Calculated properties

Compound  Space group  Method  Result  measured
Y3GaN  Pm-3m, No. 221  r²SCAN+rVV10  density 5.52 g/cm³; energy above competing phases -16 meV/atom; cohesive energy 5.33 eV/atom; states at Fermi level 0.37 per eV per atom  -
BaCuP  P2_13, No. 198  r²SCAN+rVV10  density 5.66 g/cm³; energy above competing phases 19 meV/atom; cohesive energy 4.18 eV/atom  -
LuTi7N8  Fm-3m, No. 225  DFT (r2SCAN)  density 6.52 g/cm³; energy above competing phases 54 meV/atom; cohesive energy 6.62 eV/atom; states at Fermi level 0.41 per eV per atom  -
LaHfTaO6  Pna21  r²SCAN+rVV10  density 8.26 g/cm³; energy above competing phases 3 meV/atom; cohesive energy 7.70 eV/atom  -
MgNi8Pt19Ag8  P-3m1, No. 164  DFT (r2SCAN)  density 15.74 g/cm³; energy above competing phases 26 meV/atom; cohesive energy 4.86 eV/atom; states at Fermi level 0.60 per eV per atom  -
NaSiSe2  P-1  r²SCAN+rVV10  density 3.36 g/cm³; energy above competing phases 1 meV/atom; cohesive energy 3.70 eV/atom  -
Ba3Sn2O7  I4/mmm  DFT (r2SCAN)  density 6.81 g/cm³; energy above competing phases -1 meV/atom; cohesive energy 5.26 eV/atom  -
ε-FeSi  P213  DFT-PBEsol  density 6.53 g/cm³; energy above competing phases -91 meV/atom  density 6.1 g/cm³ (cubic, 298 K)
Sc5Si4N5  P4/mmm, No. 123  DFT (r2SCAN)  density 3.83 g/cm³; energy above competing phases 186 meV/atom; cohesive energy 5.85 eV/atom; states at Fermi level 0.18 per eV per atom  -
LaFeGe2O7  C2, No. 5  DFT (r2SCAN)  density 4.92 g/cm³; energy above competing phases 69 meV/atom; cohesive energy 5.51 eV/atom  -
Ca2CuAsTe  P63/mmc  r²SCAN+rVV10  density 4.78 g/cm³; energy above competing phases 29 meV/atom; cohesive energy 4.14 eV/atom  -
NbMo7Ge4Si12  P4/mmm, No. 123  DFT (r2SCAN)  density 6.92 g/cm³; energy above competing phases 33 meV/atom; cohesive energy 5.27 eV/atom; states at Fermi level 0.12 per eV per atom  -
Rb8Na2LiInAl4F24  P4/mmm  DFT (r2SCAN)  density 3.96 g/cm³; cohesive energy 4.55 eV/atom  -
Ac2MgSiN4  P3121  DFT (r2SCAN)  density 7.38 g/cm³; energy above competing phases -45 meV/atom; cohesive energy 5.48 eV/atom  -
Ni23OsSi8  P4/mmm, No. 123  DFT (r2SCAN)  density 8.66 g/cm³; energy above competing phases 35 meV/atom; cohesive energy 5.16 eV/atom; states at Fermi level 0.55 per eV per atom  -
MgCdZnAs2  P42/nmc  DFT (r2SCAN)  density 5.05 g/cm³; energy above competing phases 25 meV/atom; cohesive energy 2.38 eV/atom  -
MgRhSb  F-43m  r²SCAN+rVV10  density 7.00 g/cm³; energy above competing phases 41 meV/atom; cohesive energy 4.03 eV/atom; states at Fermi level 0.55 per eV per atom  -
AgMg3GaTe5  P2_1, No. 4  r²SCAN+rVV10  density 4.59 g/cm³; energy above competing phases 20 meV/atom; cohesive energy 3.14 eV/atom  -
Y4SiTe3  Cmmm, No. 65  DFT (r2SCAN)  density 5.58 g/cm³; energy above competing phases 9 meV/atom; cohesive energy 4.97 eV/atom; states at Fermi level 0.40 per eV per atom  -
Li3BiO4  P4_2/mnm, No. 136  r²SCAN+rVV10  density 6.15 g/cm³; energy above competing phases -45 meV/atom; cohesive energy 4.07 eV/atom  -
YbAl2Se4  Cccm, No. 66  r²SCAN+rVV10  density 5.26 g/cm³; energy above competing phases 12 meV/atom; cohesive energy 4.29 eV/atom  -
Sr16LaZr7O32  P-1, No. 2  r²SCAN0  density 5.12 g/cm³  -
perovskite LaRhO3  -  DFT-PBEsol  density 7.85 g/cm³; energy above competing phases -41 meV/atom  density 7.866 g/cm³ (perovskite, from unit-cell volume)
NaGdCu8Mg2Si4Te4Se12  Pm, No. 6  DFT (r2SCAN)  density 5.09 g/cm³; energy above competing phases 75 meV/atom; cohesive energy 3.64 eV/atom  -
BaIr2In9  P6/mmm, No. 191  DFT (r2SCAN)  density 8.65 g/cm³; energy above competing phases -14 meV/atom; cohesive energy 3.55 eV/atom; states at Fermi level 0.16 per eV per atom  -
V9Te8  P1, No. 1  r²SCAN+rVV10  density 6.40 g/cm³; energy above competing phases 67 meV/atom; cohesive energy 4.32 eV/atom  -
TiCu6Ga6  Immm, No. 71  DFT (r2SCAN)  density 7.95 g/cm³; energy above competing phases 6 meV/atom; cohesive energy 3.67 eV/atom; states at Fermi level 0.24 per eV per atom  -
Ba2WO2N2  Pnma, No. 62  DFT (r2SCAN)  density 6.51 g/cm³; cohesive energy 5.87 eV/atom  -
CrSi11O25  P2, No. 3  DFT (r2SCAN)  density 2.30 g/cm³; energy above competing phases 68 meV/atom; cohesive energy 6.21 eV/atom  -
CuZnAlS3  C2221  DFT (r2SCAN)  density 3.70 g/cm³; energy above competing phases 45 meV/atom; cohesive energy 3.90 eV/atom  -
NbBe3  P63/mmc  DFT (r2SCAN)  density 4.70 g/cm³; energy above competing phases 86 meV/atom; cohesive energy 4.63 eV/atom; states at Fermi level 0.25 per eV per atom  NbBe3 (R-3m): density 4.726 g/cm³ (X-ray density)
CaCdBe2F8  I-4, No. 82  DFT (r2SCAN)  density 4.17 g/cm³; energy above competing phases 7 meV/atom; cohesive energy 4.90 eV/atom  -